Simulation summary

Rh₂ScSr₄O₉ (P321) by r²SCAN shifted to the HSE06 gap => computed onset above band gap 0.00 eV, onset of direct absorption at 10 per μm 1.85 eV, direct absorption at 589 nm 2.1 per μm, efficiency of an ideal solar cell 0.5 μm thick by direct absorption 25.7 %
MoCr₂O₈ (Cm) by r²SCAN+U+rVV10 => elastic constant (C11) 245 GPa, elastic constant (C12) 99.3 GPa, elastic constant (C13) 48.4 GPa, elastic constant (C22) 219 GPa, elastic constant (C23) 33.4 GPa, elastic constant (C33) 40.3 GPa
SrGeN (P4/nmm) by DFT-r2SCAN => absorption of a small sphere in water (400 to 700 nm) 41 μm²/μm³, absorption of a small sphere in water (700 to 1350 nm) 3.5 μm²/μm³
quartz-type BAsO₄ by r²SCAN shifted to the HSE06 gap => refractive index at long wavelengths 1.72, electronic permittivity 2.97, refractive index at 589 nm 1.74, birefringence at long wavelengths 0.031, birefringence at 589 nm 0.033, Abbe number 66 [expt.: BAsO4 (tetragonal, I-4): refractive index = 1.68 (at 589 nm)]